Computed values

According to r²SCAN with HSE06 band edges, interstitial H in Lu3Al5O12 garnet (in the growth that favours it most) has a defect formation energy at the valence band maximum (q = +1) of -1.90 eV and a defect formation energy at the valence band maximum (q = -1) of 6.88 eV.

At the DFT (r2SCAN) level, the (011) surface of BiRhO3 (space group Pnma) (ending in half a plane of Rh over O and Bi) shows an unoccupied surface-state depth (E_c − E_ss) of 0.11 eV and a half the trace of the surface stress tensor (tensile positive) of -0.4 N/m.

According to hybrid DFT (HSE06), a random substitutional alloy of Cu2CdSiSe0.417S3.583 (space group Pmn21, orthorhombic) has a calculated band gap of 2.3 eV.

At the hybrid DFT (HSE06) level, a native Se interstitial in ordered Cd0.2Zn0.8Se (space group I-4m2, tetragonal) shows a (+/0) charge transition level above the VBM of 0.25 eV and a (+/0) charge transition level below the CBM of 1.86 eV.

At the DFT (r2SCAN) level, a random substitutional alloy of GdAl0.875Ga0.125O3 (space group Pnma, orthorhombic) shows a formation energy per atom of -3.5 eV per atom.

According to DD-RSH-CAM, In on Cd's site in Cd3BeS4 (space group I-42m) (site 4d at 0 0.5 0.25) (remark: further charges may be stable) has a (+/0) charge transition level above the VBM of 3.21 eV and a (+/0) charge transition level below the CBM of 0.04 eV.

At the DFT (r2SCAN) level, the (001) surface of ScTi2Cu4 (space group I4/mmm, tetragonal) (top layer Cu, then Cu and Ti) shows a work function φ of 3.7 eV.

According to hybrid DFT (HSE06), the (010) surface of Sr3MoO6 (space group P21/c, monoclinic) (top layer O, then O and SrO, from the bulk band edges) has an ionisation energy of 6.7 eV.

According to DFT (r2SCAN), a random substitutional alloy of Sc0.246Y0.754N (space group Fm-3m, cubic) has a volume per atom of 14 Å³ per atom.

At the hybrid DFT (HSE06) level, the As-As pair (As_Si–As_Si) in zinc blende Si0.5Ge0.5 (an ordered alloy) (remark: As_Si–As_Si can rearrange into a lower defect) shows a pair binding energy (isolated defects minus complex) for n-type limit, E_F = E_c of -0.09 eV and a pair binding energy (isolated defects minus complex) for neutral defects of -0.09 eV.

At the DFT (r2SCAN) level, Ge migration by the vacancy mechanism in Ga2O3 (space group C2/m) (β-phase, on Ga's site, paired with a vacancy of Ga, charge -2) shows a migration barrier along [0 1 0] of 2.86 eV, a highest transition-state energy among solute hops of 2.86 eV, a diffusion barrier in the (0 0 1) plane (upper limit) of 3.26 eV and an activation barrier for 3D migration (upper bound) of 3.67 eV.

At the hybrid DFT (HSE06) level, the Ca-Si pair (Ca_La–Si_Al) in rhombohedral LaAlO3 (space group R-3c, rhombohedral) shows a magnetic moment (q = +1) of 1 μB and a magnetic moment (q = 0) of 0 μB.

At the r²SCAN+rVV10 level, the (010) surface of ZrSe5 (space group Cmcm, orthorhombic) (top layer 2 Se, then ZrSe) shows a cleavage energy of 17.7 meV/Å² and a half the trace of the surface stress tensor (tensile positive) of -0.1 N/m.

At the DFT (r2SCAN) level, the (101) surface of V2Ru (space group I4/mmm, tetragonal) (top layer V, then Ru) shows an outward displacement of the outermost V atoms relative to the slab centre of -0.18 Å.

According to r²SCAN+rVV10 with HSE06 band edges, a native Mg interstitial in ordered Mg0.75Hg0.25Te (space group P-43m, cubic) (in the growth that favours it most) (remark: further charges may be stable) has a formation energy with the Fermi level at midgap of 1.05 eV.

According to hybrid DFT (HSE06), Al on Ti's site in RbTiO(PO4) (space group Pna21) (site 4a at 0.25 0.76 0.82) has a (+/0) charge transition level above the VBM of 1.18 eV, a (+/0) charge transition level below the CBM of 3.61 eV, a (0/-) charge transition level above the VBM of 1.35 eV and a (0/-) charge transition level below the CBM of 3.44 eV.